At the r2SCAN + dilute-defect thermodynamics with r2SCAN vibrations level, interstitial Al (Al<sub>i</sub>) in tetragonal Os<sub>2</sub>Al<sub>3</sub> (I4/mmm, #139) (aluminum split-interstitial pair centered on an aluminum lattice site, approx. ⟨010⟩-oriented) (remark: not checked against measurements; uses lower magnetic states in which it wasn't relaxed) shows a log10 of the equilibrium defect concentration per lattice site at 400 °C in the stoichiometric crystal of -37.7, a log10 c<sub>eq</sub> (per lattice site) at 400 °C, Al-rich by 0.2 at.% of -34.4 and a log10 c<sub>eq</sub> (per lattice site) at 400 °C, Os-rich by 0.2 at.% of -41.0. At the a collision-limit estimate on r2SCAN-D4//PBE0-D3(BJ) level, the gas-phase reaction WCl5(PH3) → WCl5 + PH3 (remark: not checked against measurements; spin-orbit coupling is treated only roughly) shows an upper-limit estimate of log10(k<sub>∞</sub> / s⁻¹) at T = 200 °C of 9.8, an upper-limit estimate of log10(k<sub>∞</sub> / s⁻¹) at T = 300 °C of 11.0 and an upper-limit estimate of log10(k<sub>∞</sub> / s⁻¹) at T = 400 °C of 11.9.